DFT results

hydroxylated α-cristobalite SiO2(101) (single silanols, 4.9 OH/nm²), C atom (bonded to H and 3 C; one of 3 alike) of intact adsorbed Al(iBu)3, adsorption density 0.61 nm⁻² by PBEsol ΔSCF on r²SCAN+rVV10 geometries (remark: not checked against measurements) => core-level C 1s binding-energy shift (relative to C bonded to H and 3 C in gaseous Al(iBu)3) -0.59 eV